DFT results

Calculations on trigonal Nd₂O₂Se (space group No. 164) with DFT (PBEsol) yield a unit-cell edge length a of 3.919 Å, a lattice parameter c of 6.921 Å, a crystal density of 7.206 g/cm^3 and an avg. NN distance rNN of 2.457 Å. Measurements on it find a = 3.975, c = 6.985 Å (hexagonal La2O3 type).